| crystal | case | functional | remark | bond dissociation energy at 0 K [eV] |
|---|---|---|---|---|
| gas-phase dissociation SnMe3(dmae) → SnMe3 + dmae | dmae: 2-dimethylaminoethoxo | PBE0-D3(BJ)//ωB97X-D3(BJ) | not checked against measurements | 3.33 |
| gas-phase dissociation TaF4(NHtBu) → TaF4 + NHtBu | - | PBE0-D3(BJ)//ωB97X-D3(BJ) | not checked against measurements | 3.94 |
| gas-phase dissociation SnH3(iPr) → SnH3 + iPr | - | B2GP-PLYP-D3(BJ)//ωB97X-D3(BJ) | not checked against measurements | 2.58 |
| reaction CF3NF2(g) → NF2CF2(g) + F(g) | parent molecule: pentafluoromethylamine | CCSD(T)//ωB97X-D3(BJ) | not checked against measurements | 5.41 |
| reaction MoO(NH2)(g) → Mo(NH2)(g) + O(g) | - | B2GP-PLYP-D3(BJ)//ωB97X-D3(BJ) | not checked against measurements; a structure keeps a stray imaginary mode | 6.76 |
| bond scission in a free Au(CO) molecule yielding Au and CO | - | PBE0-D3(BJ)//ωB97X-D3(BJ) | not checked against measurements | 0.76 |
| vapor-phase Ge(OAc)2 splitting into neutral Ge(OAc) and OAc fragments | - | ωB97M-V//ωB97X-D3(BJ) | not checked against measurements | 4.25 |
| reaction Si(O)H(g) → SiH(g) + O(g) | - | B2GP-PLYP-D3(BJ)//ωB97X-D3(BJ) | not checked against measurements | 6.02 |
| gas-phase dissociation SnEt2Cl2 → SnEtCl2 + C2H5 | - | r²SCAN-D4//ωB97X-D3(BJ) | not checked against measurements | 2.35 |
| reaction IrO2H2(g) → IrO2H(g) + H(g) | - | ωB97M-V//ωB97X-D3(BJ) | not checked against measurements | 1.85 |
| gas-phase dissociation BMe2(OH) → BMe(OH) + CH3 | - | ωB97M-V//ωB97X-D3(BJ) | not checked against measurements | 4.47 |
| reaction SnOCl(g) → SnO(g) + Cl(g) | - | r²SCAN-D4//ωB97X-D3(BJ) | not checked against measurements | 2.09 |
| gas-phase dissociation GeMe3(NC4H8) → GeMe2(NC4H8) + CH3 | ligand: pyrrolidino | ωB97M-V//ωB97X-D3(BJ) | not checked against measurements | 3.32 |
| the gas-phase dissociation TiEtCl3 → TiEtCl2 + Cl | - | PBE0-D3(BJ)//ωB97X-D3(BJ) | not checked against measurements | 4.18 |
| the gas-phase dissociation CuF(NH2) → Cu(NH2) + F | - | r²SCAN-D4//ωB97X-D3(BJ) | not checked against measurements; the double hybrid and the other functionals disagree | 4.71 |
| gas-phase dissociation Mo(CO)(PMe3) → Mo(CO) + PMe3 | - | PBE0-D3(BJ)//ωB97X-D3(BJ) | not checked against measurements | 1.67 |
| the gas-phase dissociation GeCl3(OiPr) → GeCl3 + OiPr | - | r²SCAN-D4//ωB97X-D3(BJ) | not checked against measurements | 3.45 |
| vapor-phase Si(SiCl3)Cl splitting into neutral SiCl and SiCl3 fragments | - | ωB97M-V//ωB97X-D3(BJ) | not checked against measurements | 2.61 |
| gas-phase dissociation NsBu2 → CH3CH2CH(CH3)N + CH3CHCH2CH3 | parent molecule: di-sec-butylaminyl radical | ωB97M-V//ωB97X-D3(BJ) | not checked against measurements | 3.17 |
| reaction InH(OH)(g) → In(OH)(g) + H(g) | - | B2GP-PLYP-D3(BJ)//ωB97X-D3(BJ) | not checked against measurements | 0.73 |
| the gas-phase dissociation TiCl(NH2) → TiCl + NH2 | - | ωB97M-V//ωB97X-D3(BJ) | not checked against measurements | 4.03 |
| the gas-phase dissociation IrCp(NMe3) → IrCp + NMe3 | - | r²SCAN-D4//ωB97X-D3(BJ) | not checked against measurements | 1.81 |
| gas-phase dissociation SnCl3(OEt) → SnCl2(OEt) + Cl | - | B2GP-PLYP-D3(BJ)//ωB97X-D3(BJ) | not checked against measurements | 3.53 |
| gas-phase dissociation GeH2(NCMe) → GeH(NCMe) + H | NCMe: acetonitrile | r²SCAN-D4//ωB97X-D3(BJ) | not checked against measurements | 2.79 |
| gas-phase dissociation ScEtCl2 → ScEtCl + Cl | - | ωB97M-V//ωB97X-D3(BJ) | not checked against measurements | 5.38 |
| gas-phase dissociation ZrCl(OMe)2 → Zr(OMe)2 + Cl | - | PBE0-D3(BJ)//ωB97X-D3(BJ) | not checked against measurements; a ground state's spin is unsure | 5.46 |
| reaction TeOBr(g) → TeBr(g) + O(g) | - | CCSD(T)//ωB97X-D3(BJ) | not checked against measurements | 3.55 |
| the gas-phase dissociation MoCpBr2 → MoBr2 + Cp | - | B2GP-PLYP-D3(BJ)//ωB97X-D3(BJ) | not checked against measurements | 4.02 |
| the gas-phase dissociation MoCl(NH2) → Mo(NH2) + Cl | - | PBE0-D3(BJ)//ωB97X-D3(BJ) | not checked against measurements; a structure keeps a stray imaginary mode | 4.42 |
| the gas-phase dissociation MnCl → Mn + Cl | - | B2GP-PLYP-D3(BJ)//ωB97X-D3(BJ) | not checked against measurements | 3.41 |
| the gas-phase dissociation Ru(O)H2 → RuH2 + O | - | PBE0-D3(BJ)//ωB97X-D3(BJ) | not checked against measurements | 4.94 |
| the gas-phase dissociation CF3CF2CH3 → CH3CF2 + CF3 | parent molecule: 1,1,1,2,2-pentafluoropropane | CCSD(T)//ωB97X-D3(BJ) | not checked against measurements | 4.16 |